DFT results

With DFT-PBE, we obtain for CdCuF₄ (I4/mcm) a largest spin moment on one atom of 0.706 μB.
With DFT-PBEsol, we obtain for the (001) surface of rocksalt scandium antimonide (8.8 Å film) a work function of 4.1 eV.
With DFT (r2SCAN), we obtain for Eu₃Zn₆As₄P₂ (C2/m) a largest spin moment on one atom of 6.786 μB.
Calculations on the neutral V_{Ni} defect in Fe₃Ni₂ (C2/m) (30-atom cell, Ni-rich) with PET-OMat-S (machine-learned potential) yield a formation energy of 1.8 eV.
Calculations on the Sn_{Al} defect in tetragonal γ-lithium metaaluminate (1 in 8) with DFT-PBEsol yield a net spin moment of the cell of 0.926 μB and a largest spin moment on one atom of 0.116 μB.
Calculations on a neutral Cu interstitial in Pt2CuAl6 (P-3m1) (36-atom cell, from the pure elements) with PET-OMAD-S (machine-learned potential) yield a formation energy of -0.4 eV.
With optB88-vdW, we obtain for the (10-10) surface of Zr3CN2 (P-3m1) (5.6 Å film) a work function of 3.8 eV.
Calculations on the neutral V_{Ge} defect (site 2 of 11) in Ge₁₁Si (P1) (24-atom cell) with DFT-PBE yield a mean outward shift of the defect site's first shell of neighbours of -0.149 Å and a largest shift of a host atom of 0.360 Å.